Calculated properties

Compound; Space group; System; Theory; Result
Mg2Zr3Sb3; P63/mcm; face: (0 0 1); a learned potential, on slabs that it relaxed and DFT didn't; "Wulff-averaged surface energy from slabs optimized by a machine learning interatomic potential without DFT relaxation 0.75 J m⁻²; area fraction of the dominant facet family in the Wulff shape (MLIP-relaxed slabs, no DFT relaxation) 61 %; Wulff shape flatness (MLIP-relaxed slabs, no DFT relaxation) 1; elongation of the equilibrium crystal shape from slabs relaxed with a machine-learned potential rather than DFT 1.18; ECS sphericity from MLFF-relaxed slabs without DFT relaxation 0.91; proportion of the equilibrium habit covered by {001} faces, based on MLP-relaxed slabs without DFT re-relaxation 4 %"
potassium copper oxide (KCu6O8); I4/mmm; -; r2SCAN; E_f -0.69 eV atom⁻¹
lanthanum bismuth oxide (La10Bi8O27); P1; Sn-on-La substitution; the study of a defect in HSE06 (in r2SCAN's lattice); "deepest defect level from the nearest band edge (HSE06) 0.34 eV; HSE06 tin donor ionization energy 0.34 eV"
Bi3AcK3RbS8; R32; -; r2SCAN+rVV10; V/N 28.4 Å3/atom